Simulation summary

Within DFT (r2SCAN), hexagonal Sc₄Zr₅ (P-6m2, no. 187) is found to have a magnetic moment of 0.00 μB per atom.
Within Boltzmann equation in PET-MAD, on a structure that the potential relaxed and DFT didn't, Zn2InGe2N5 (C2221) (temperature: 300, grain: 20) is found to have a share of the lattice thermal conductivity that is tunnelling between modes at 300 K by the Boltzmann equation in a learned potential of 0.73 %, a share of the heat-carrying phonons' scattering that is by four-phonon collisions at 300 K by the Boltzmann equation in a learned potential of 3.6 %, a free path beyond which half of the heat is carried at 300 K by the Boltzmann equation in a learned potential of 223.2 nm, a lattice thermal conductivity along a at 300 K by the Boltzmann equation in a learned potential of 34.83 W/(m K), a lattice thermal conductivity along b at 300 K by the Boltzmann equation in a learned potential of 41.12 W/(m K) and a lattice thermal conductivity along c at 300 K by the Boltzmann equation in a learned potential of 42.60 W/(m K).
cubic Rh₄AgP₁₂ (Im-3, no. 204) was studied in r2SCAN+rVV10, where its bulk modulus equals 167 GPa.
Within DFT (r2SCAN), a (0001) slab of trigonal SrBi₂O₆ (P-31m, no. 162) (remark: perhaps lowered by a distortion) is found to have a surface energy of 1.48 J/m².
Within hybrid DFT (HSE06), orthorhombic Bi₂TiO₅ (Cmc2₁, no. 36) is found to have a calculated band gap of 3.87 eV.
monoclinic Mg₂Ga₂(CN₂)₅ (C2/m, no. 12) was studied in r2SCANh, where its calculated band gap equals 2.89 eV.
Within DFT (r2SCAN), Cs2Sr2SbAsO6 (P-3) is found to have a bulk modulus of 33 GPa.
Within DFT (r2SCAN), CaPtSn (F-43m) is found to have a volume of 24.4 Å³ per atom.